Crystal, Space group, Case, Theory, Result
BeCuAgGeTe4, I-4, -, DFT-PBEsol, N(E) within ~0.4 eV of E_F 0.299 states/eV per atom; shear modulus (VRH average) 20.34 GPa; E_Hill 54.27 GPa; highest phonon frequency at q = 0 for the cell used in the calculation 452.7 cm^-1; alloy formation enthalpy from the I-42m parent compounds BeCu2GeTe4 and BeAg2GeTe4 4.181 meV/atom; Poisson's ratio (Hill) 0.334
Ti3O, R-3c, -, DFT-r2SCAN, N(E) within ~0.4 eV of E_F 0.672 states/eV per atom; highest phonon frequency at q = 0 for the cell used in the calculation 537.8 cm^-1
D019 Ni3In, -, -, DFT (LDA), N(E) within ~0.4 eV of E_F 1.215 states/eV per atom; spin polarization near the Fermi level -9.65 %; largest atomic spin magnetic moment 0.101 μ_B
YPt3P, P4mm, -, DFT-PBEsol, N(E) within ~0.4 eV of E_F 0.471 states/eV per atom
MnZn3O4, P-43m, -, DFT-r2SCAN, N(E) within ~0.4 eV of E_F 0.228 states/eV per atom; spin polarization near the Fermi level 99.68 %; highest phonon frequency at q = 0 for the cell used in the calculation 532.2 cm^-1; largest atomic spin magnetic moment 4.160 μ_B; alloy formation enthalpy from the F-43m parent compounds ZnO and MnO -10.52 meV/atom
Ba2LaLuPd4P4, C2/m, -, DFT-r2SCAN, N(E) within ~0.4 eV of E_F 0.271 states/eV per atom; highest phonon frequency at q = 0 for the cell used in the calculation 322.2 cm^-1; alloy formation enthalpy from the P-3m1 parent compounds BaLaPd2P2 and BaLuPd2P2 14.90 meV/atom
ZrTi2CuIn2, I4/mmm, -, BEEF-vdW, N(E) within ~0.4 eV of E_F 1.019 states/eV per atom
Ca3W2N6, I4/mmm, -2.4% (001) biaxial strain, MS2, N(E) within ~0.4 eV of E_F 0.097 states/eV per atom
Sr2CaNi3Si6, C2/m, -, DFT-PBEsol, N(E) within ~0.4 eV of E_F 0.367 states/eV per atom
In2PAs, C2/m, -, HISS+SOC, N(E) within ~0.4 eV of E_F 0.378 states/eV per atom
NbRh2Al3, P4/mmm, -, DFT-HSE06, N(E) within ~0.4 eV of E_F 0.281 states/eV per atom
Sc5Nb2O12, C2/m, -1% (100) biaxial strain, DFT-PBEsol, N(E) within ~0.4 eV of E_F 0.057 states/eV per atom; strain energy E_s 1.949 meV/atom; ⟨σ_∥⟩ (tension positive) -2.823 GPa
TiZr3Pd2, P4mm, -, r²SCAN+SOC, N(E) within ~0.4 eV of E_F 0.722 states/eV per atom
Sc9Hf2Zr, Immm, "-2.25% [010] uniaxial strain, lateral dimensions fixed", DFT-HSE06, N(E) within ~0.4 eV of E_F 1.213 states/eV per atom; strain energy E_s 3.164 meV/atom; uniaxial stress σ (positive in tension) -1.887 GPa
Al2InP3, P6322, -, DFT-r2SCAN, N(E) within ~0.4 eV of E_F 0.279 states/eV per atom; highest phonon frequency at q = 0 for the cell used in the calculation 348.0 cm^-1; alloy formation enthalpy from the P63/mmc parent compounds AlP and InP 90.66 meV/atom
Ta2NbRu6Pt3, C2/m, -, WC, N(E) within ~0.4 eV of E_F 0.744 states/eV per atom
Mo3W, Pm-3n, -, DFT-r2SCAN, N(E) within ~0.4 eV of E_F 0.544 states/eV per atom; highest phonon frequency at q = 0 for the cell used in the calculation 265.8 cm^-1
Cd3Sn3Bi2AsSb3, Cm, -, HISS, N(E) within ~0.4 eV of E_F 0.114 states/eV per atom; alloy formation enthalpy from the R3m parent compounds CdSnAsSb and CdSnBiSb -2.347 meV/atom
BaPdSiGe2, Fmm2, -, DFT-PBEsol, N(E) within ~0.4 eV of E_F 0.349 states/eV per atom
RuCd2, I4/mcm, -, DFT-HSE06, N(E) within ~0.4 eV of E_F 0.414 states/eV per atom
HfTi2Fe6Sn3, Immm, -, DFT-PBEsol, N(E) within ~0.4 eV of E_F 0.525 states/eV per atom; shear modulus (VRH average) 117.1 GPa; E_Hill 294.6 GPa; highest phonon frequency at q = 0 for the cell used in the calculation 285.0 cm^-1; alloy formation enthalpy from the Fm-3m parent compounds TiFe2Sn and HfFe2Sn 7.377 meV/atom; Poisson's ratio (Hill) 0.258
Ta5V3W2Ru2, I4mm, -, DFT-PBEsol, N(E) within ~0.4 eV of E_F 0.662 states/eV per atom; shear modulus (VRH average) 95.68 GPa; E_Hill 254.1 GPa; highest phonon frequency at q = 0 for the cell used in the calculation 282.3 cm^-1; alloy formation enthalpy from the P4/mmm parent compounds Ta4WRu and V4WRu 44.31 meV/atom; Poisson's ratio (Hill) 0.328
HfTe2Se, P21/m, -, rVV10, N(E) within ~0.4 eV of E_F 0.285 states/eV per atom; shear modulus (VRH average) 22.00 GPa; E_Hill 55.68 GPa; highest phonon frequency at q = 0 for the cell used in the calculation 194.8 cm^-1; alloy formation enthalpy from the P21/m parent compounds HfSe3 and HfTe3 -3.048 meV/atom; Poisson's ratio (Hill) 0.266
CaLaAlSi, Amm2, -, WC, N(E) within ~0.4 eV of E_F 0.616 states/eV per atom
PdAlSn, F-43m, -, vdW-DF3-opt1, N(E) within ~0.4 eV of E_F 0.328 states/eV per atom; highest phonon frequency at q = 0 for the cell used in the calculation 232.7 cm^-1
Nb2CoNi5, C222, -, DFT-PBEsol, N(E) within ~0.4 eV of E_F 0.834 states/eV per atom; shear modulus (VRH average) 98.75 GPa; E_Hill 260.2 GPa; highest phonon frequency at q = 0 for the cell used in the calculation 262.8 cm^-1; alloy formation enthalpy from the I4/mmm parent compounds NbCo3 and NbNi3 7.392 meV/atom; Poisson's ratio (Hill) 0.318
Mg6IrRh2Cu3, C2/m, at 12 GPa, rMS-RPBEl, N(E) within ~0.4 eV of E_F 0.307 states/eV per atom
ZrCoNiGa, Imm2, -, DFT-HSE06, N(E) within ~0.4 eV of E_F 0.130 states/eV per atom; spin polarization near the Fermi level 96.98 %; largest atomic spin magnetic moment 1.676 μ_B
Y2CoNiIn4, Amm2, -, HISS, N(E) within ~0.4 eV of E_F 0.436 states/eV per atom; alloy formation enthalpy from the Cmcm parent compounds YNiIn2 and YCoIn2 -1.639 meV/atom
BaIr2As2, I4/mmm, -, WC, N(E) within ~0.4 eV of E_F 0.492 states/eV per atom
Y3LuB4, Cm, -, DFT-HSE06, N(E) within ~0.4 eV of E_F 0.488 states/eV per atom
Hf4VS6Se4, P3m1, same cell size and shape as Hf4ZrS6Se4, DFT (LDA), N(E) within ~0.4 eV of E_F 0.243 states/eV per atom; spin polarization near the Fermi level 66.63 %; largest atomic spin magnetic moment 1.201 μ_B